We ran r²SCAN and r²SCAN+rVV10 on MgHg2Cd2Te5 (I-4m2) and found that its static dielectric constant κ is 13.3.
We ran DFT (r2SCAN) on Li2BaMg(PO4)2 (P-3) and found that its static dielectric constant κ is 8.4.
We ran r²SCAN and r²SCAN+rVV10 on monoclinic W$_2$SeS$_3$ (#6) and found that its static dielectric constant κ is 11.0.
When Na4SnO4 (P-1) is calculated with DFT (r2SCAN), the static dielectric constant κ is 6.6.
When BaBe(PO4)F (Cc) is calculated with DFT (r2SCAN), the static dielectric constant κ is 10.1.
We ran DFT (r2SCAN) on orthorhombic AgPdGaO$_4$ (#74) and found that its static dielectric constant κ is 14.8.
When trigonal zirconium tungsten molybdate (#156) is calculated with r²SCAN and r²SCAN+rVV10, the static dielectric constant κ is 11.2.
When CaMnTeO6 (P312) is calculated with r²SCAN+U and HSE06, the static dielectric constant κ is 10.4.
We ran DFT (r2SCAN) on rhombohedral GaAlF$_6$ (#148) and found that its static dielectric constant κ is 5.4.
We ran r²SCAN and HSE06 on hexagonal La$_4$MnOSe$_6$ (#186) and found that its static dielectric constant κ is 22.9.
We ran r²SCAN+U and HSE06 on monoclinic AgCr(SO$_4$)$_2$ (#12) and found that its static dielectric constant κ is 7.8.
When monoclinic SrZnSb (#12) is calculated with r²SCAN and r²SCAN+rVV10, the static dielectric constant κ is 19.2.
When hexagonal AgBiTeSe (#186) is calculated with r²SCAN and r²SCAN+rVV10, the static dielectric constant κ is 53.6.
When GaSiSe (R-3m) is calculated with r²SCAN and r²SCAN+rVV10, the static dielectric constant κ is 9.8.
We ran DFT (r2SCAN) on Mg7Si8O22(O2) (C2/m) and found that its static dielectric constant κ is 6.0.
We ran r²SCAN and r²SCAN+rVV10 on orthorhombic Ca$_4$AsNTe (#63) and found that its static dielectric constant κ is 23.9.
When Te2SO7 (Pmn21) is calculated with r²SCAN and r²SCAN+rVV10, the static dielectric constant κ is 14.8.
When GaAl2P3 (Cc) is calculated with DFT (r2SCAN), the static dielectric constant κ is 10.1.
When orthorhombic tin(II) chloride phosphate (#40) is calculated with DFT (r2SCAN), the static dielectric constant κ is 23.9.
We ran r²SCAN and r²SCAN+rVV10 on tetragonal CdZn$_3$Se$_4$ (#115) and found that its static dielectric constant κ is 9.6.
When orthorhombic SnGeO$_4$ (#65) is calculated with DFT (r2SCAN), the static dielectric constant κ is 12.5.
When tetragonal CaPdF$_4$ (#140) is calculated with DFT (r2SCAN), the static dielectric constant κ is 6.2.
When monoclinic Ca$_2$YMoO$_6$ (#14) is calculated with r²SCAN+U and HSE06, the static dielectric constant κ is 30.6.
When orthorhombic BaGeSe$_2$ (#26) is calculated with r²SCAN and r²SCAN+rVV10, the static dielectric constant κ is 19.0.
When CdSiSb2 (I-42d) is calculated with r²SCAN and r²SCAN+rVV10, the static dielectric constant κ is 16.0.
When monoclinic SrCrP$_2$O$_7$ (#14) is calculated with r²SCAN+U and PBEsol+U, the static dielectric constant κ is 7.3.
When rhombohedral Cu$_3$TaTe$_3$S (#160) is calculated with r²SCAN and r²SCAN+rVV10, the static dielectric constant κ is 8.5.
When SrTiTeO6 (P-31c) is calculated with DFT (r2SCAN), the static dielectric constant κ is 12.7.
We ran r²SCAN and r²SCAN+rVV10 on orthorhombic K$_3$NbSe$_4$ (#62) and found that its static dielectric constant κ is 8.2.
We ran r²SCAN and r²SCAN+rVV10 on AsS2 (P-1) and found that its static dielectric constant κ is 18.7.
We ran r²SCAN+rVV10 and PBEsol+U on trigonal iron thiogallate (#164) and found that its static dielectric constant κ is 9.6.
When monoclinic CoGa$_2$F$_9$ (#12) is calculated with r²SCAN+U and HSE06, the static dielectric constant κ is 6.8.